crystal & symmetry & functional & result \\
\hline
Pb2ZrTiO6 & P4mm & r2SCAN & static dielectric constant used in the polaron calculation 114.3; ⟨ħω_LO⟩ 54 meV \\
silver zinc aluminum selenide (AgZn2AlSe4) & I-42m, tetragonal & r2SCAN+rVV10 & static dielectric constant used in the polaron calculation 9.0 \\